Relaxed structures from a DFT study of W on Si's site near the interface of Si4O5N2 on Si(001)

They can include metastable forms and reference structures, such as a clean host or a free molecule. Learned potentials proposed many of the starting structures, and made any amorphous part.

A periodic cell (H6N22O54Si153W, charge -2), relaxed in r2SCAN:
236
Lattice="11.5491 0 0 0 11.5491 0 -0.5436 -0.5228 28.8671" pbc="T T T"
O 10.898 7.319 0.168
O 0.398 11.303 0.319
O 3.296 11.316 0.319
Si 10.313 11.427 0.539
Si 2.088 3.431 0.578
O 5.12 6.028 0.565
Si 4.543 7.541 0.629
Si 4.938 11.266 0.644
Si 5.115 3.292 0.806
Si 9.208 3.863 0.767
Si 9.455 7.468 1.026
Si 2.245 7.553 1.015
Si 1.847 11.335 1.147
O 5.55 8.084 1.786
Si 9.547 1.77 1.869
Si 5.407 5.238 2.025
Si 1.726 5.463 1.971
Si 9.536 9.595 1.986
Si 5.465 1.478 2.127
Si 1.853 1.799 2.288
Si 9.287 5.582 2.328
Si 5.526 9.66 2.287
Si 1.81 9.394 2.383
Si 7.554 1.726 3.274
Si 11.356 1.841 3.443
Si 11.369 5.557 3.431
Si 7.594 9.649 3.405
Si 3.578 5.539 3.481
Si 7.289 5.633 3.463
Si 11.331 9.449 3.527
Si 3.705 1.707 3.664
Si 3.681 9.542 3.74
Si 7.454 7.624 4.749
Si 7.56 -0.067 4.835
Si 7.458 3.655 4.753
Si 11.332 7.493 4.83
Si 11.353 11.433 4.81
Si 3.678 3.684 4.922
Si 11.354 3.702 4.87
Si 3.666 7.49 4.876
Si 3.643 11.42 5.066
Si 1.724 3.683 6.243
Si 5.615 3.679 6.236
Si 9.388 3.699 6.169
Si 1.713 7.53 6.2
Si 9.384 7.524 6.153
Si 5.598 7.554 6.212
Si 5.645 11.41 6.247
Si 9.459 11.43 6.205
Si 1.664 11.421 6.267
Si 9.407 5.623 7.548
Si 9.425 9.47 7.517
Si 1.711 1.777 7.613
Si 5.601 1.764 7.599
Si 9.435 1.789 7.569
Si 1.727 5.623 7.584
Si 5.623 5.624 7.568
Si 1.699 9.465 7.551
Si 5.592 9.476 7.576
Si 3.66 1.749 8.931
Si 7.519 1.755 8.943
Si 3.676 5.633 8.933
Si 11.34 5.625 8.934
Si 3.63 9.49 8.9
Si 7.523 9.482 8.92
Si 11.34 9.48 8.912
Si 11.347 1.773 8.957
Si 7.519 5.628 8.954
Si -0.191 -0.161 10.318
Si 3.643 -0.168 10.302
Si 7.508 -0.165 10.325
Si -0.181 3.689 10.3
Si 3.671 3.673 10.27
Si 7.51 3.676 10.276
Si -0.185 7.582 10.281
Si 3.646 7.588 10.279
Si 7.522 7.578 10.291
Si 9.426 3.639 11.615
Si 1.76 3.65 11.64
Si 5.589 3.682 11.626
Si 9.454 7.607 11.632
Si 5.576 7.656 11.616
Si 1.745 -0.171 11.692
Si 5.554 -0.163 11.666
Si 9.442 -0.156 11.686
Si 1.734 7.556 11.661
Si 9.473 5.611 12.838
Si 5.533 5.688 12.847
Si 5.556 1.758 13.013
Si 1.748 5.583 12.962
Si 1.74 1.752 13.067
Si 9.432 1.758 13.057
Si 1.792 9.461 13.077
Si 5.609 9.523 13.114
Si 9.438 9.494 13.081
Si 7.51 5.769 14.046
Si -0.221 5.436 14.248
Si 3.691 5.668 14.309
Si -0.195 1.71 14.444
Si 7.471 1.726 14.386
Si 3.676 1.812 14.438
Si -0.159 9.421 14.405
Si 3.701 9.457 14.527
Si 7.549 9.621 14.527
Si 7.321 3.857 15.295
Si -0.132 7.361 15.523
Si 7.517 7.541 15.593
Si 3.613 3.803 15.75
Si -0.195 -0.232 15.814
Si 3.742 -0.1 15.812
Si -0.265 3.616 15.833
Si 3.729 7.472 15.868
Si 7.628 -0.019 16.055
Si 9.069 3.856 16.744
Si 5.621 4.447 16.806
Si 9.48 7.08 16.76
Si 5.771 6.792 16.947
Si 1.684 6.86 16.901
Si 1.749 0.2 17.003
H 1.721 1.697 17.037
Si 1.699 4.374 17.048
Si 5.591 -0.044 17.3
N 9.279 5.425 17.416
Si 9.68 -0.031 17.482
O 8.314 2.762 17.797
O 1.381 7.821 18.214
O 5.378 10.115 18.222
N 5.662 1.341 18.433
O 6.042 3.955 18.361
N 9.77 7.632 18.407
O 6.268 6.984 18.515
O 9.477 10.241 18.474
O 10.232 1.105 18.576
Si 6.907 2.604 18.607
O 1.975 3.722 18.551
Si 9.695 6.008 18.939
Si 1.849 -0.048 19.323
Si 9.389 8.931 19.409
O 11.121 5.439 19.469
N 3.562 -0.105 19.617
O 3.427 8.662 19.569
Si 4.435 9.941 19.552
Si 1.817 8.367 19.656
Si 4.545 1.319 19.78
Si 7.131 7.07 19.881
N 1.05 1.488 19.956
Si 1.921 3.043 20.02
N 7.801 8.671 20.015
N 1.183 9.984 19.982
Si 10.877 1.308 20.064
O 7.406 2.333 20.119
N 8.481 5.936 20.124
N 3.489 2.53 20.56
O 1.359 7.106 20.671
O 10.381 9.009 20.749
O 7.571 -0.289 20.805
Si 0.445 5.708 20.814
O 5.418 9.714 20.821
O 10.153 2.486 20.927
H 6.15 6.846 20.944
O 10.649 -0.017 20.964
O 1.323 4.298 20.977
Si 7.024 9.757 21.062
Si -0.069 10.159 21.141
Si 7.049 1.194 21.234
N 5.369 1.155 21.339
Si 9.014 5.668 21.726
N 10.748 5.892 22.03
H 2.893 0.537 22.078
Si 3.882 1.618 22.056
O 8.613 4.178 22.215
Si 9.239 2.695 22.272
O 7.99 1.665 22.467
O 8.109 6.721 22.564
O 7.335 9.302 22.602
O 0.667 10.236 22.594
Si 7.249 7.851 23.321
O 5.661 7.464 23.371
O 3.97 2.054 23.625
O 10.139 2.53 23.596
Si 10.957 6.207 23.715
H 1.209 4.737 23.755
O 10.789 7.788 24.078
Si 1.053 10.848 24.066
O 2.524 -0.05 24.349
O -0.001 0.477 24.335
H 7.078 4.427 24.341
N 0.875 5.529 24.291
O 3.255 8.144 24.325
O 9.648 5.57 24.457
Si 4.731 7.562 24.692
Si 3.599 1.053 24.895
Si 10.595 1.649 24.863
N 7.854 7.797 24.922
N 0.894 9.51 25.11
N 7.113 5.001 25.172
Si 8.393 6.129 25.324
Si 10.915 8.8 25.349
O 4.923 0.283 25.419
O 4.613 6.078 25.378
O 9.806 9.967 25.443
Si 2.224 8.551 25.534
O 9.354 0.985 25.675
O -0.087 2.648 25.811
N 5.403 8.671 25.823
Si 1.368 5.61 25.947
Si 7.085 8.889 26.037
N 7.305 10.618 26.028
O 3.048 1.993 26.085
Si 5.74 5.19 26.177
O 1.85 7.127 26.206
Si 8.941 -0.475 26.277
O 2.484 4.507 26.35
O 2.983 9.447 26.628
Si 5.939 -0.046 26.668
O 10.887 7.975 26.732
N 5.106 3.719 26.8
N 8.872 6.198 26.947
Si 3.409 3.321 26.982
N 0.002 5.336 26.957
Si 4.463 9.138 27.178
O 6.476 1.345 27.297
O 6.302 6.077 27.425
Si 10.456 6.569 27.431
W -0.301 3.466 27.496
O 7.47 8.428 27.552
N 5.112 10.566 27.892
O 9.232 11.036 27.868
Si 6.084 2.794 27.956
Si 7.632 6.842 27.962
O 4.336 7.898 28.186
O 0.506 2.046 28.406
O 7.504 3.427 28.456
H 1.193 7.321 28.528
N 3.109 2.965 28.658
O 10.036 3.786 28.812

A periodic cell (H6N22O54Si153W, charge -1, net moment 1 μB), relaxed in r2SCAN:
236
Lattice="11.5491 0 0 0 11.5491 0 -0.5436 -0.5228 28.8671" pbc="T T T"
O 10.626 4.483 0.024
O 10.927 7.331 0.189
O 0.403 11.197 0.342
O 3.313 11.32 0.325
Si 10.327 11.443 0.504
Si 2.081 3.673 0.556
O 5.139 6.048 0.607
Si 4.957 11.267 0.619
Si 9.284 3.916 0.73
Si 4.575 7.564 0.662
Si 5.146 3.318 0.796
Si 9.485 7.47 1.017
Si 2.271 7.634 1.025
Si 1.853 11.364 1.128
Si 9.561 1.801 1.827
O 5.547 8.089 1.864
Si 1.784 5.572 2.038
Si 9.553 9.607 1.97
Si 5.467 1.493 2.116
Si 1.805 1.901 2.145
Si 5.428 5.252 2.053
Si 9.29 5.597 2.338
Si 5.54 9.684 2.299
Si 1.84 9.454 2.415
Si 7.569 1.742 3.259
Si 11.36 1.876 3.402
Si 11.38 5.593 3.437
Si 7.619 9.671 3.404
Si 3.618 5.603 3.527
Si 7.309 5.659 3.487
Si 11.34 9.472 3.521
Si 3.65 1.752 3.583
Si 3.705 9.585 3.767
Si 7.475 3.667 4.743
Si 11.363 -0.079 4.781
Si 7.564 -0.039 4.821
Si 11.35 7.522 4.827
Si 7.46 7.655 4.753
Si 3.682 3.7 4.901
Si 11.371 3.722 4.852
Si 3.701 7.538 4.906
Si 3.629 -0.058 5.038
Si 9.396 7.553 6.146
Si 5.64 -0.096 6.222
Si 9.469 -0.084 6.185
Si 1.736 3.697 6.234
Si 5.622 3.683 6.217
Si 9.406 3.716 6.158
Si 1.728 7.555 6.2
Si 5.622 7.59 6.234
Si 1.662 -0.097 6.253
Si 9.413 5.642 7.54
Si 1.703 9.496 7.543
Si 9.435 9.502 7.51
Si 1.717 1.796 7.613
Si 5.615 1.785 7.601
Si 9.448 1.81 7.569
Si 1.741 5.64 7.579
Si 5.638 5.636 7.561
Si 5.598 9.519 7.574
Si 3.67 1.763 8.927
Si 7.532 1.771 8.943
Si 3.69 5.642 8.922
Si 7.529 5.637 8.949
Si 11.349 5.641 8.925
Si 3.635 9.515 8.887
Si 7.532 9.51 8.912
Si 11.349 9.501 8.905
Si 11.358 1.791 8.958
Si 3.652 -0.153 10.295
Si -0.178 -0.149 10.314
Si 7.523 -0.146 10.324
Si -0.177 3.705 10.295
Si 3.681 3.685 10.265
Si 7.522 3.69 10.276
Si -0.177 7.597 10.269
Si 3.656 7.606 10.258
Si 7.528 7.594 10.274
Si 9.436 3.648 11.617
Si 1.769 3.662 11.637
Si 5.599 3.689 11.627
Si 9.46 7.612 11.625
Si 5.583 7.665 11.607
Si 1.758 -0.164 11.693
Si 5.565 -0.155 11.664
Si 9.455 -0.148 11.685
Si 1.743 7.565 11.655
Si 9.48 5.618 12.838
Si 5.542 5.698 12.843
Si 5.569 1.762 13.015
Si 1.756 5.59 12.961
Si 1.746 1.759 13.063
Si 9.445 1.765 13.056
Si 1.802 9.465 13.081
Si 5.619 9.525 13.11
Si 9.45 9.496 13.074
Si 7.518 5.773 14.042
Si -0.214 5.433 14.243
Si 3.701 5.668 14.303
Si -0.184 1.704 14.44
Si 7.484 1.721 14.382
Si 3.682 1.809 14.432
Si -0.152 9.416 14.401
Si 3.716 9.454 14.523
Si 7.56 9.62 14.516
Si 7.335 3.855 15.284
Si -0.121 7.354 15.522
Si 7.536 7.543 15.593
Si 3.622 3.801 15.741
Si -0.182 -0.24 15.812
Si 3.747 -0.106 15.809
Si -0.259 3.605 15.831
Si 3.746 7.465 15.867
Si 7.631 -0.022 16.057
Si 9.074 3.844 16.746
Si 5.631 4.437 16.8
Si 9.495 7.066 16.773
Si 1.697 6.853 16.906
Si 1.759 0.179 17.008
H 1.738 1.677 17.015
Si 5.789 6.79 16.952
Si 1.712 4.353 17.058
Si 5.591 -0.056 17.306
N 9.294 5.411 17.41
Si 9.688 -0.057 17.488
O 8.314 2.74 17.775
O 1.39 7.808 18.21
O 5.38 10.092 18.2
O 6.053 3.938 18.344
N 5.66 1.328 18.424
N 9.786 7.611 18.408
O 1.996 3.687 18.54
O 6.293 6.959 18.51
O 9.475 10.205 18.453
O 10.243 1.076 18.568
Si 6.911 2.582 18.605
Si 9.713 5.985 18.947
Si 1.859 -0.075 19.335
Si 9.398 8.908 19.418
O 11.144 5.421 19.456
O 3.44 8.636 19.548
Si 4.446 9.914 19.545
N 3.573 -0.131 19.602
Si 1.829 8.342 19.663
Si 4.549 1.296 19.788
N 1.06 1.46 19.943
Si 7.149 7.038 19.892
Si 1.932 3.015 20.023
N 7.812 8.642 20.014
N 1.196 9.958 19.983
Si 10.886 1.279 20.067
O 7.41 2.301 20.108
N 8.496 5.902 20.12
N 3.495 2.5 20.562
O 1.373 7.078 20.661
O 10.397 8.986 20.743
O 7.575 -0.319 20.796
Si 0.455 5.679 20.82
O 5.43 9.685 20.806
O 10.151 2.457 20.906
H 6.149 6.809 20.934
O 10.668 -0.05 20.96
O 1.331 4.267 20.96
Si 7.035 9.726 21.071
Si 7.057 1.163 21.234
Si -0.05 10.128 21.159
N 5.376 1.127 21.336
Si 9.028 5.633 21.735
N 10.761 5.856 22.027
H 2.903 0.5 22.074
Si 3.888 1.585 22.069
O 8.625 4.139 22.206
Si 9.254 2.656 22.272
O 7.995 1.635 22.459
O 8.112 6.696 22.539
O 7.343 9.266 22.603
O 0.693 10.186 22.6
Si 7.261 7.812 23.329
O 5.673 7.432 23.37
O 3.968 2.014 23.636
O 10.169 2.459 23.568
Si 10.973 6.154 23.726
H 1.051 4.546 23.869
O 10.816 7.737 24.072
Si 1.074 10.784 24.091
O 0.022 0.414 24.337
N 0.861 5.44 24.309
O 3.268 8.096 24.338
O 2.548 -0.106 24.365
H 7.101 4.385 24.351
O 9.642 5.525 24.433
Si 4.746 7.523 24.697
Si 3.616 1.004 24.91
Si 10.639 1.611 24.864
N 7.871 7.75 24.924
N 0.914 9.443 25.128
N 7.136 4.96 25.181
Si 8.419 6.082 25.34
O 4.96 0.247 25.4
O 4.643 6.047 25.391
Si 10.936 8.722 25.371
O 9.83 9.894 25.457
Si 2.229 8.46 25.556
O 9.382 0.926 25.655
O -0.068 2.647 25.762
N 5.421 8.64 25.822
Si 1.329 5.505 25.985
Si 7.107 8.853 26.033
N 7.325 10.581 26.009
O 3.093 1.92 26.131
Si 5.766 5.157 26.183
O 1.853 7.031 26.199
O 2.523 4.447 26.311
Si 8.968 11.023 26.263
Si 5.971 -0.074 26.652
O 10.915 7.865 26.728
O 2.986 9.348 26.666
N 5.136 3.68 26.798
Si 3.432 3.291 26.976
N 8.909 6.141 26.959
N 0.052 5.199 27.068
Si 4.49 9.106 27.175
O 6.496 1.311 27.31
O 6.331 6.035 27.439
Si 10.518 6.445 27.464
O 7.492 8.388 27.545
W -0.256 3.137 27.635
Si 6.128 2.776 27.945
N 5.122 10.552 27.879
O 9.196 10.919 27.863
Si 7.67 6.804 27.951
O 10.852 1.555 28.174
O 4.43 7.9 28.234
O 7.548 3.405 28.446
H 1.208 7.375 28.54
N 3.139 3.023 28.678

A periodic cell (H6N22O54Si153W, charge -1, net moment 1 μB), relaxed in r2SCAN:
236
Lattice="11.5491 0 0 0 11.5491 0 -0.5436 -0.5228 28.8671" pbc="T T T"
O 10.901 7.38 0.191
O 3.308 11.334 0.334
O 0.414 11.371 0.32
Si 10.32 11.463 0.521
O 5.137 6.031 0.587
Si 4.56 7.545 0.647
Si 4.951 11.27 0.646
Si 9.3 3.914 0.652
Si 5.165 3.296 0.835
Si 2.204 3.444 0.812
Si 9.455 7.488 1.037
Si 2.265 7.553 1.035
Si 1.858 11.341 1.151
Si 9.593 1.826 1.83
O 5.576 8.091 1.797
Si 5.447 5.249 2.044
Si 1.768 5.49 2.048
Si 9.543 9.62 1.98
Si 5.5 1.474 2.146
Si 9.332 5.572 2.295
Si 5.539 9.668 2.292
Si 1.903 1.75 2.383
Si 1.814 9.399 2.386
Si 7.604 1.735 3.268
Si 7.61 9.666 3.409
Si 11.367 1.853 3.453
Si 3.631 5.552 3.521
Si 7.344 5.63 3.458
Si 11.382 5.566 3.454
Si 11.335 9.459 3.527
Si 3.769 1.686 3.719
Si 3.692 9.548 3.743
Si 7.48 7.629 4.739
Si 7.584 -0.054 4.835
Si 7.488 3.657 4.751
Si 11.347 7.505 4.834
Si 11.366 11.44 4.813
Si 3.708 3.684 4.944
Si 11.373 3.708 4.884
Si 3.692 7.503 4.893
Si 3.674 11.4 5.102
Si 5.648 3.676 6.244
Si 9.407 3.701 6.178
Si 1.729 7.536 6.204
Si 9.399 7.531 6.155
Si 5.629 7.56 6.213
Si 9.476 11.435 6.212
Si 1.745 3.684 6.253
Si 1.677 11.425 6.272
Si 5.68 11.406 6.264
Si 9.438 9.473 7.525
Si 1.724 1.778 7.621
Si 5.622 1.763 7.609
Si 9.45 1.79 7.578
Si 1.742 5.628 7.589
Si 5.647 5.627 7.571
Si 9.418 5.628 7.552
Si 1.71 9.469 7.555
Si 5.62 9.471 7.59
Si 3.676 1.749 8.933
Si 3.694 5.633 8.929
Si 11.352 5.627 8.935
Si 3.646 9.491 8.895
Si 7.543 9.479 8.934
Si 11.353 9.48 8.916
Si 7.535 1.753 8.953
Si 11.36 1.774 8.963
Si 7.534 5.63 8.961
Si -0.181 -0.163 10.32
Si 3.654 -0.17 10.299
Si 7.521 -0.166 10.331
Si -0.175 3.691 10.3
Si 3.681 3.674 10.268
Si 7.52 3.677 10.279
Si -0.177 7.581 10.283
Si 3.658 7.589 10.273
Si 7.534 7.574 10.299
Si 9.433 3.638 11.617
Si 1.768 3.651 11.638
Si 5.597 3.681 11.626
Si 9.464 7.602 11.639
Si 5.583 7.654 11.618
Si 1.756 -0.174 11.692
Si 5.562 -0.166 11.667
Si 9.452 -0.159 11.689
Si 1.744 7.553 11.66
Si 9.477 5.606 12.841
Si 5.536 5.686 12.847
Si 5.561 1.756 13.011
Si 1.751 5.58 12.962
Si 1.742 1.75 13.063
Si 9.436 1.757 13.056
Si 1.798 9.457 13.077
Si 5.612 9.519 13.114
Si 9.443 9.491 13.081
Si 7.512 5.766 14.045
Si -0.22 5.425 14.246
Si 3.693 5.663 14.305
Si -0.193 1.703 14.439
Si 7.473 1.722 14.382
Si 3.677 1.808 14.43
Si -0.155 9.412 14.399
Si 3.705 9.453 14.524
Si 7.551 9.619 14.522
Si 7.32 3.852 15.29
Si -0.134 7.351 15.517
Si 7.518 7.54 15.59
Si 3.608 3.797 15.742
Si -0.195 -0.242 15.804
Si 3.739 -0.104 15.805
Si -0.272 3.603 15.834
Si 3.729 7.466 15.862
Si 7.616 -0.019 16.053
Si 9.06 3.846 16.748
Si 5.614 4.443 16.797
Si 9.477 7.07 16.758
Si 1.683 6.847 16.892
Si 5.768 6.791 16.943
Si 1.746 0.203 16.989
H 1.721 1.7 17.004
Si 1.696 4.36 17.047
Si 5.577 -0.046 17.304
N 9.274 5.416 17.412
Si 9.669 -0.05 17.465
O 8.298 2.751 17.794
O 1.375 7.797 18.205
O 5.362 10.108 18.213
O 6.029 3.952 18.349
N 5.64 1.338 18.432
N 9.762 7.625 18.398
O 10.229 1.083 18.549
O 1.973 3.719 18.549
O 6.259 6.973 18.51
O 9.452 10.226 18.454
Si 6.887 2.598 18.604
Si 9.686 6.004 18.939
Si 1.836 -0.052 19.307
Si 9.371 8.923 19.4
O 11.109 5.435 19.47
Si 4.419 9.933 19.546
N 3.544 -0.114 19.61
Si 1.805 8.357 19.644
O 3.415 8.653 19.556
Si 4.522 1.311 19.786
N 1.035 1.484 19.937
Si 7.119 7.064 19.881
N 1.162 9.976 19.939
Si 10.863 1.296 20.042
Si 1.907 3.038 20.02
N 7.786 8.665 20.007
O 7.374 2.328 20.117
N 8.473 5.939 20.122
N 3.469 2.522 20.566
O 1.344 7.104 20.665
O 10.367 9.002 20.733
O 7.547 -0.297 20.794
Si 0.432 5.705 20.816
O 5.4 9.703 20.814
O 10.11 2.479 20.867
H 6.136 6.838 20.942
O 10.651 -0.025 20.957
O 1.31 4.294 20.974
Si 7.006 9.747 21.059
Si -0.073 10.144 21.116
Si 7.017 1.18 21.227
N 5.341 1.14 21.344
Si 9.004 5.67 21.726
N 10.741 5.886 22.04
H 2.87 0.528 22.085
Si 3.857 1.61 22.067
Si 9.199 2.69 22.212
O 8.59 4.177 22.189
O 7.958 1.661 22.451
O 0.704 10.177 22.549
O 8.101 6.716 22.569
O 7.315 9.29 22.598
Si 7.232 7.843 23.324
O 5.646 7.447 23.376
O 10.116 2.503 23.517
O 3.935 2.052 23.639
H 1.317 4.84 23.72
Si 10.946 6.188 23.731
Si 1.031 10.812 24.025
O 10.759 7.765 24.105
O -0.106 0.375 24.216
N 0.871 5.527 24.314
O 3.246 8.143 24.322
O 2.459 -0.019 24.364
H 7.078 4.409 24.376
O 9.639 5.543 24.473
Si 10.512 1.556 24.745
Si 4.715 7.548 24.697
Si 3.561 1.056 24.914
N 7.834 7.788 24.926
N 0.882 9.496 25.094
N 7.108 4.994 25.199
Si 8.387 6.128 25.337
O 4.884 0.27 25.422
O 4.593 6.064 25.389
Si 10.902 8.795 25.359
O 9.779 9.948 25.441
Si 2.221 8.557 25.534
O 9.269 0.952 25.59
O -0.152 2.509 25.708
N 5.381 8.654 25.832
Si 1.371 5.634 25.967
Si 7.062 8.875 26.044
N 7.275 10.602 26.03
O 3.037 1.985 26.133
Si 5.729 5.189 26.195
O 1.892 7.135 26.231
Si 8.908 11.057 26.258
O 2.425 4.473 26.419
O 2.972 9.467 26.624
Si 5.916 -0.051 26.66
N 5.088 3.721 26.825
O 10.898 8.015 26.765
Si 3.4 3.312 27.035
N 0.011 5.405 26.978
N 8.871 6.237 26.954
Si 4.446 9.139 27.182
O 6.459 1.34 27.282
W -0.272 3.482 27.282
O 6.293 6.082 27.439
Si 10.449 6.607 27.457
O 7.446 8.435 27.566
O 9.246 -0.477 27.844
N 5.104 10.565 27.895
Si 6.085 2.787 27.954
Si 7.625 6.85 27.973
O 4.314 7.908 28.203
O 7.486 3.424 28.459
H 1.21 7.285 28.546
O 0.489 2.423 28.646
O 9.962 3.923 28.582
N 3.133 2.979 28.73

A periodic cell (H6N22O54Si153W), relaxed in r2SCAN:
236
Lattice="11.5491 0 0 0 11.5491 0 -0.5436 -0.5228 28.8671" pbc="T T T"
O 10.922 7.305 0.188
O 0.395 11.172 0.342
O 3.309 11.309 0.317
Si 10.319 11.402 0.516
Si 2.128 3.682 0.59
O 5.116 6.033 0.587
Si 4.571 7.557 0.646
Si 4.953 11.252 0.616
Si 9.213 3.88 0.74
Si 5.141 3.294 0.79
Si 9.474 7.463 1.011
Si 2.271 7.65 1.016
Si 1.85 11.346 1.119
Si 9.561 1.775 1.831
O 5.551 8.072 1.845
Si 5.426 5.24 2.03
Si 1.78 5.597 2.035
Si 9.545 9.587 1.981
Si 5.462 1.475 2.113
Si 1.801 1.883 2.14
Si 9.307 5.587 2.326
Si 5.538 9.666 2.29
Si 1.839 9.453 2.424
Si 7.562 1.733 3.259
Si 11.361 1.874 3.405
Si 11.384 5.582 3.443
Si 7.61 9.658 3.404
Si 3.627 5.582 3.52
Si 7.312 5.634 3.467
Si 11.339 9.466 3.524
Si 3.65 1.744 3.582
Si 3.709 9.573 3.764
Si 7.475 3.656 4.743
Si 7.463 7.635 4.74
Si 7.563 -0.051 4.82
Si 11.361 -0.086 4.782
Si 11.348 7.517 4.828
Si 3.679 3.688 4.902
Si 11.372 3.713 4.859
Si 3.696 7.525 4.898
Si 3.627 -0.07 5.035
Si 9.394 7.541 6.144
Si 5.638 -0.101 6.219
Si 9.468 -0.089 6.185
Si 1.737 3.69 6.239
Si 5.621 3.675 6.217
Si 9.404 3.709 6.16
Si 1.728 7.544 6.199
Si 5.623 7.572 6.222
Si 1.662 -0.103 6.253
Si 9.413 5.635 7.542
Si 1.703 9.488 7.539
Si 9.435 9.493 7.506
Si 1.718 1.788 7.614
Si 5.615 1.777 7.601
Si 9.448 1.803 7.57
Si 1.741 5.633 7.583
Si 5.638 5.627 7.561
Si 5.598 9.507 7.562
Si 3.671 1.758 8.927
Si 7.532 1.766 8.944
Si 3.691 5.636 8.924
Si 11.349 5.635 8.927
Si 3.637 9.507 8.882
Si 7.53 9.503 8.907
Si 11.349 9.494 8.902
Si 11.359 1.785 8.959
Si 7.529 5.631 8.95
Si -0.177 -0.156 10.313
Si 3.655 -0.16 10.292
Si 7.523 -0.153 10.321
Si -0.176 3.7 10.296
Si 3.683 3.68 10.266
Si 7.523 3.685 10.278
Si -0.176 7.593 10.27
Si 3.658 7.602 10.257
Si 7.529 7.59 10.274
Si 9.437 3.645 11.618
Si 1.77 3.659 11.638
Si 5.6 3.686 11.629
Si 9.461 7.609 11.625
Si 5.584 7.663 11.608
Si 1.76 -0.168 11.691
Si 5.566 -0.159 11.663
Si 9.455 -0.153 11.683
Si 1.745 7.563 11.655
Si 9.482 5.616 12.839
Si 5.543 5.696 12.844
Si 5.57 1.759 13.015
Si 1.759 5.588 12.961
Si 1.75 1.756 13.062
Si 9.447 1.761 13.056
Si 1.805 9.463 13.082
Si 5.621 9.523 13.11
Si 9.452 9.494 13.074
Si 7.519 5.772 14.042
Si -0.211 5.434 14.243
Si 3.702 5.668 14.305
Si -0.18 1.704 14.44
Si 7.486 1.72 14.382
Si 3.683 1.808 14.433
Si -0.15 9.417 14.401
Si 3.719 9.455 14.525
Si 7.562 9.62 14.516
Si 7.337 3.854 15.285
Si -0.118 7.356 15.522
Si 7.537 7.543 15.592
Si 3.625 3.801 15.744
Si -0.177 -0.239 15.813
Si 3.752 -0.105 15.812
Si -0.255 3.607 15.83
Si 3.747 7.466 15.868
Si 7.636 -0.02 16.057
Si 9.078 3.846 16.744
Si 5.635 4.437 16.803
Si 9.497 7.069 16.77
Si 1.698 6.858 16.91
Si 1.763 0.179 17.012
H 1.743 1.677 17.021
Si 5.79 6.79 16.951
Si 1.714 4.357 17.058
Si 5.598 -0.053 17.308
N 9.297 5.414 17.408
Si 9.693 -0.05 17.489
O 8.321 2.744 17.777
O 1.39 7.815 18.215
O 5.384 10.096 18.203
O 6.059 3.941 18.348
N 5.67 1.331 18.429
N 9.787 7.616 18.407
O 1.996 3.695 18.544
O 6.292 6.963 18.51
O 9.481 10.214 18.458
O 10.248 1.088 18.567
Si 6.92 2.586 18.608
Si 9.715 5.989 18.943
Si 1.865 -0.07 19.34
Si 9.4 8.914 19.416
O 11.146 5.424 19.457
Si 4.449 9.92 19.546
N 3.579 -0.123 19.608
O 3.441 8.643 19.551
Si 1.832 8.349 19.666
Si 4.558 1.302 19.788
N 1.065 1.466 19.948
Si 7.15 7.044 19.888
Si 1.938 3.021 20.023
N 7.815 8.646 20.014
N 1.202 9.966 20
Si 10.892 1.289 20.063
O 7.423 2.306 20.113
N 8.499 5.906 20.12
N 3.502 2.508 20.564
O 1.376 7.084 20.666
O 10.396 8.992 20.746
O 7.582 -0.315 20.803
Si 0.462 5.685 20.814
O 5.432 9.691 20.809
O 10.169 2.467 20.921
H 6.158 6.814 20.938
O 10.66 -0.039 20.955
O 1.338 4.274 20.967
Si 7.037 9.731 21.068
Si 7.066 1.169 21.237
Si -0.058 10.14 21.157
N 5.385 1.138 21.342
Si 9.032 5.635 21.728
N 10.767 5.86 22.027
H 2.91 0.51 22.078
Si 3.895 1.595 22.066
O 8.637 4.145 22.22
Si 9.264 2.662 22.276
O 8.011 1.637 22.465
O 8.122 6.69 22.552
O 7.342 9.267 22.603
O 0.657 10.225 22.617
Si 7.261 7.813 23.32
O 5.674 7.422 23.369
O 3.969 2.023 23.639
O 10.175 2.469 23.59
Si 10.971 6.165 23.718
H 1.159 4.64 23.815
O 10.805 7.748 24.069
Si 1.075 10.798 24.099
H 7.095 4.406 24.33
N 0.861 5.464 24.323
O 3.261 8.089 24.337
O 2.556 -0.111 24.36
O 0.058 0.453 24.413
O 9.659 5.528 24.452
Si 4.743 7.519 24.689
Si 3.617 1.004 24.9
Si 10.608 1.609 24.879
N 7.871 7.754 24.921
N 0.914 9.449 25.127
N 7.139 4.96 25.174
Si 8.418 6.09 25.329
O 4.959 0.254 25.404
O 4.632 6.04 25.387
Si 10.934 8.735 25.36
O 9.832 9.912 25.458
Si 2.231 8.47 25.554
O 9.362 0.938 25.678
N 5.417 8.636 25.814
O -0.147 2.663 25.851
Si 1.336 5.53 25.987
Si 7.102 8.849 26.028
N 7.322 10.577 26.015
O 3.075 1.918 26.124
Si 5.766 5.157 26.17
O 1.866 7.044 26.224
O 2.479 4.425 26.334
Si 8.958 11.021 26.27
Si 5.967 -0.079 26.65
O 10.914 7.881 26.724
O 2.989 9.365 26.658
N 5.129 3.677 26.779
Si 3.438 3.285 26.96
N 8.904 6.15 26.953
N 0.054 5.219 27.079
Si 4.489 9.105 27.167
O 6.503 1.307 27.302
O 6.325 6.026 27.435
Si 10.504 6.473 27.455
O 7.483 8.387 27.544
W -0.288 3.209 27.646
Si 6.095 2.76 27.93
Si 7.659 6.803 27.945
N 5.123 10.547 27.878
O 9.208 10.952 27.868
O 4.422 7.893 28.218
O 10.99 1.614 28.272
O 7.484 3.413 28.472
H 1.192 7.382 28.536
N 3.135 3.01 28.66
O 9.947 3.911 28.701
